Computed values

According to HSE06 with spin–orbit coupling, n-type carriers in BeZnSi2N4 (No. 82) has a peak thermoelectric power factor per relaxation time at 300 K of 3.0 ×10¹⁰ W/(m K² s), a peak thermoelectric power factor per relaxation time at 600 K of 12 ×10¹⁰ W/(m K² s) and a peak thermoelectric power factor per relaxation time at 900 K of 28 ×10¹⁰ W/(m K² s).
According to HSE06 with spin–orbit coupling, holes in Ga3AlSb4 (P-43m) has a peak thermoelectric power factor per relaxation time at 300 K of 4.5 ×10¹⁰ W/(m K² s), a peak thermoelectric power factor per relaxation time at 600 K of 14 ×10¹⁰ W/(m K² s) and a peak thermoelectric power factor per relaxation time at 900 K of 30 ×10¹⁰ W/(m K² s).
According to r2SCAN with spin–orbit coupling, holes in AgCNH2S2 (I-42d) has a peak thermoelectric power factor per relaxation time at 300 K of 18 ×10¹⁰ W/(m K² s), a peak thermoelectric power factor per relaxation time at 600 K of 27 ×10¹⁰ W/(m K² s) and a peak thermoelectric power factor per relaxation time at 900 K of 29 ×10¹⁰ W/(m K² s).
At the r2SCAN with spin–orbit coupling level, n-type carriers in Ag3InP2O8 (No. 12) shows a peak thermoelectric power factor per relaxation time at 300 K of 2.8 ×10¹⁰ W/(m K² s), a peak thermoelectric power factor per relaxation time at 600 K of 7.7 ×10¹⁰ W/(m K² s) and a peak thermoelectric power factor per relaxation time at 900 K of 14 ×10¹⁰ W/(m K² s).